## initially bare Cu(110), then modified (added S: 1.4 per nm²), recoil ejection of S from the surface, kick along the outward normal to the S atom, which has 5 S-Cu bonds to the surface and is outermost, 0.72 nm² cell at 0 K, one trajectory after a recoil of 5.627 eV
r²SCAN molecular dynamics results
height gained by the sulfur atom after 9.2 fs: 0.52 Å
height gained by the sulfur atom after 19.82 fs: 1.06 Å
height gained by the sulfur atom after 33.22 fs: 1.58 Å
height gained by the sulfur atom after 48.09 fs: 2.02 Å
height gained by the sulfur atom after 71.66 fs: 2.54 Å
height gained by the sulfur atom after 101.38 fs: 3.01 Å